Simulation summary

compound, symmetry, case, functional, result, measured
NaBaAl4O6N, F-43m, -, DFT-r2SCAN, density 3.93 g/cm³; cohesive energy 5.90 eV/atom, -
Cs2Rh3Pb5, R-3m, -, DFT-PBE, density 8.29 g/cm³; cohesive energy 3.46 eV/atom; states at Fermi level 0.64 per eV per atom, -
YPdGe2, Immm, -, DFT-r2SCAN, density 7.32 g/cm³; energy above competing phases 7 meV/atom; cohesive energy 4.79 eV/atom; states at Fermi level 0.33 per eV per atom, -
NaTaN2, R-3m, -, DFT-r2SCAN, density 8.10 g/cm³; cohesive energy 5.77 eV/atom, -
Ca2BiI, R-3m, -, r2SCAN+rVV10, density 4.92 g/cm³; energy above competing phases 25 meV/atom; cohesive energy 3.46 eV/atom, -
tetragonal GeO2, -, -, r2SCAN+rVV10, density 6.26 g/cm³; energy above competing phases -525 meV/atom; cohesive energy 5.16 eV/atom, "density 6.286 g/cm³ (rutile, 293 K, X-ray), cohesive energy 340.9 kcal/mol (rutile)"
Li2IrGa, F-43m, -, DFT-PBE, density 8.52 g/cm³; energy above competing phases -85 meV/atom; cohesive energy 3.71 eV/atom; states at Fermi level 0.29 per eV per atom, -
U2RuC2, I4/mmm, without spin polarization, DFT-r2SCAN, density 13.65 g/cm³; cohesive energy 6.77 eV/atom; states at Fermi level 1.521 per eV per atom, -
NbAlB4, P6/mmm, -, DFT-r2SCAN, density 5.10 g/cm³; cohesive energy 6.21 eV/atom; states at Fermi level 0.12 per eV per atom, -
Ho2NiBi2, P-4m2, -, DFT-r2SCAN, density 10.40 g/cm³; energy above competing phases 38 meV/atom; states at Fermi level 0.13 per eV per atom, -
orthorhombic PtSi, Pnma, -, DFT-r2SCAN, density 12.29 g/cm³; energy above competing phases -32 meV/atom; cohesive energy 5.85 eV/atom; states at Fermi level 0.23 per eV per atom, "density 12.4 g/cm³ (orthorhombic, 298 K)"
CsCaSb, P4/nmm, -, r2SCAN+rVV10, density 3.83 g/cm³; energy above competing phases -97 meV/atom; cohesive energy 2.96 eV/atom, -